First-principles data

Compound; System; Method; Remark; Heat of formation [eV/atom]
Sb₂Se₂SnTe₂; 2D form; r²SCAN; doubtful: it includes the strain energy of another functional's geometry; -0.21